Computed values

Task: estimate the PET-MAD-S 1.6 (machine-learned potential) result for Cs4ZnSb2 (R-3m).
Answer: bulk modulus 10 GPa

Q: What does DFT (PBEsol) give for Cu₂ZnPbO₄ (C2/m, no. 12)?
A: The bulk modulus is 114 GPa.

Q: What does hybrid DFT (HSE06) give for MnCo₂Pb (Fm3̄m, no. 225) (remark: doubtful)?
A: The bulk modulus is 64 GPa.

Q: What does DFT (PBEsol) give for NiSiO₃ (R3c, no. 161)?
A: The bulk modulus is 253 GPa.

Task: estimate the DFT (PBEsol) result for Al₄N₃P (P4̄3m, no. 215).
Answer: bulk modulus 156 GPa

Q: What does hybrid DFT (HSE06) give for HfZn3 (Pm-3m)?
A: The bulk modulus is 102 GPa.

Task: estimate the vdW-DF-C09 result for Rb₂MgCdF₆ (Fm3̄m, no. 225).
Answer: bulk modulus 65 GPa

Q: What does DFT (PBEsol) give for Pb₂Sn₃HgTe₆ (Cm, no. 8)?
A: The bulk modulus is 47 GPa.

Task: estimate the PET-OMat-S (machine-learned potential) result for Fe₃Al₂Ge (P3̄m1, no. 164).
Answer: bulk modulus 173 GPa

Q: What does DFT (PBEsol) give for Hg6ZnS2Se5 (R3m)?
A: The bulk modulus is 55 GPa.

Q: What does SOGGA give for RuPd₂NiGe₂ (P4̄m2, no. 115)?
A: The bulk modulus is 196 GPa.

Task: estimate the MACE-MPA-0 (machine-learned potential) result for Y4Al2O (I4/mmm).
Answer: bulk modulus 63 GPa

Task: estimate the PET-OMat-S (machine-learned potential) result for Ti₃NbCu₂Al₆ (R3m, no. 160).
Answer: bulk modulus 123 GPa

Q: What does DFT (PBEsol) give for RuGe2 (I4/mcm)?
A: The bulk modulus is 172 GPa.

Q: What does PET-MAD-S 1.6 (machine-learned potential) give for MgHf₂Zr (P4mm, no. 99)?
A: The bulk modulus is 63 GPa.

Q: What does DFT (PBEsol) give for Mg₃AgZn₂ (P4/mmm, no. 123)?
A: The bulk modulus is 61 GPa.

Task: estimate the DFT (PBEsol) result for Mg₃BN₃ (P6₃/m, no. 176).
Answer: bulk modulus 139 GPa

Q: What does hybrid DFT (HSE06) give for NiPtSn₂ (P3̄m1, no. 164)?
A: The bulk modulus is 134 GPa.

Q: What does DFT (PBEsol) give for Mg₃Ir₂ZnSi₂ (P3m1, no. 156)?
A: The bulk modulus is 126 GPa.

Task: estimate the PET-OMAD-S (machine-learned potential) result for In3AuAs4 (I-42m).
Answer: bulk modulus 57 GPa

Task: estimate the SevenNet-l3i5 (machine-learned potential) result for Mg₅HgO₆ (C2/m, no. 12).
Answer: bulk modulus 148 GPa

Task: estimate the Stillinger-Weber (force field) result for CdHgSTe (R3m, no. 160).
Answer: bulk modulus 49 GPa

Task: estimate the Stillinger-Weber (force field) result for HgZn5Se6 (P3m1).
Answer: bulk modulus 62 GPa

Q: What does hybrid DFT (HSE06) give for LuTaN₂ (P6₃/mmc, no. 194)?
A: The bulk modulus is 279 GPa.

Q: What does MACE-MPA-0+D3(BJ) (machine-learned potential) give for Ga₂Se₂S (Cm, no. 8)?
A: The bulk modulus is 39 GPa.

Task: estimate the DFT (PBEsol) result for Cd₃HgS₃Te (P3m1, no. 156).
Answer: bulk modulus 54 GPa

Q: What does MACE-MPA-0+D3(BJ) (machine-learned potential) give for Mg₆SeTe₅ (R3, no. 146)?
A: The bulk modulus is 42 GPa.

Q: What does DFT (PBEsol) give for Rb4HCl2Br (P2/m)?
A: The bulk modulus is 14 GPa.

Q: What does MACE-MPA-0 (machine-learned potential) give for La₃Y₃Au₄Zn₂ (I4/mmm, no. 139)?
A: The bulk modulus is 64 GPa.

Task: estimate the PET-OMAD-S (machine-learned potential) result for MgSeO (P2₁3, no. 198).
Answer: bulk modulus 81 GPa

Q: What does DFT (PBEsol) give for MoCu₃Al₂ (P4/mmm, no. 123)?
A: The bulk modulus is 165 GPa.

Q: What does DFT (PBEsol) give for Be₂HgZn₃O₆ (P3m1, no. 156)?
A: The bulk modulus is 145 GPa.